{"compound": "SnCu2Ca2", "space_group": "C2/c", "system": "(010)-oriented surface, 11.2 Å film", "method": "GGA-PBEsol", "surface energy [J/m2]": 0.89}
{"compound": "Pt7ZrSi2", "space_group": "I4/mmm", "system": "(100)-oriented surface, 4.0 Å film", "method": "HSE", "remark": "doubtful: it includes the strain energy of another functional's geometry", "surface energy [J/m2]": 2.06}